Ta substituting for Ti at the (131) twin boundary in C54 TiSi2 (substituting for Ti 1.3 Å from the boundary plane, one solute atom per 0.73 nm², with a the shortest axis and c the longest) was studied in r²SCAN (remark: not checked against measurements), where its segregation energy relative to a substitutional site in bulk TiSi$_2$ (negative = favorable segregation) equals 0.19 eV.

Within r²SCAN, Al substituting for Si at the coherent interface of C54 TiSi2(001) with O-terminated α-quartz SiO2(0001) (substituting for Si 1.2 Å from the interface plane, towards the SiO2, one solute atom per 0.59 nm², matched at 1:1 surface cells, rotated by 0.1°, SiO2 strained by -2.9% and -3.4%, with a the shortest axis and c the longest) (remark: not checked against measurements; an idealized interface, with no sites tried inside the SiO2; the solute relaxes over 1 Å off that site) is found to have a segregation energy relative to a substitutional site in bulk TiSi$_2$ (negative = favorable segregation) of -1.67 eV.